Crystal  Symmetry  Functional  Result
Fr5 Ir1 O6  C2/m  r²SCAN  average volume of francium atoms by Bader partitioning 36.2 Å³; average volume of iridium atoms by Bader partitioning 10.6 Å³; average volume of oxygen atoms by Bader partitioning 15.0 Å³
Ta4N5  I4/m  r²SCAN  elastic modulus c11 588 GPa; elastic modulus c12 145 GPa; elastic modulus c13 153 GPa; elastic modulus c33 755 GPa; elastic modulus c44 142 GPa; elastic modulus c66 176 GPa
Al1 H6 Li1 Na2  Fm-3m  r²SCAN  computed bandgap 3.37 eV
SrMnGe  P4/nmm  r2SCAN+rVV10  bulk modulus divided by modulus of rigidity 1.34; v_l 4.42 km s⁻¹; transverse speed of sound 2.71 km s⁻¹; v_m 2.99 km s⁻¹; Debye temperature 310 K; minimum lattice thermal conductivity κ_min 0.66 W/mK